First-principles data

Ca3Au (Pnma), (100) surface, 7.8 Å film by PBE (remark: doubtful) → near-Fermi-level density of states (DOS, window half-width ≈ 0.2 eV) 0.706 states/eV per atom
gamma-InSe (R3m), neutral Se vacancy (site 2 of 2), 28-atom cell, Se-rich by PBE+D3 (remark: doubtful: it includes the strain energy of another functional's geometry) → energy of formation 2.2 eV